Simulation summary

Q: What does PET-MAD-S 1.6 (machine-learned potential) give for tetragonal Cd2HgZnTe4 [P-4m2, no. 115]?
A: The frequency of the lowest Γ-point optical mode (negative values denote imaginary frequencies) is 26.04 1/cm, the Tr(κL)/3 at 300 K is 1.933 W m⁻¹ K⁻¹, the lattice thermal conductivity κ⊥ (normal to c) at 300 K is 2.157 W m⁻¹ K⁻¹, the c-axis lattice thermal conductivity at 300 K is 1.487 W m⁻¹ K⁻¹ and the isotopically pure lattice thermal conductivity κ_pure at 300 K, averaged over x, y and z is 1.958 W m⁻¹ K⁻¹.

Q: What does MACE-MPA-0 (machine-learned potential) give for delafossite YCuO2 [R-3m, no. 166] (-1% biaxial strain in the (11-20) plane)?
A: The volume is 15.7 Å3/atom.

Task: estimate the DFT-r2SCAN result for cubic TaNiCo4 [F-43m, no. 216] (remark: doubtful).
Answer: incompressibility 213 GPa

Task: estimate the DFT-HSE06 result for trigonal Pb3GeSn2 [P3m1, no. 156].
Answer: incompressibility 36 GPa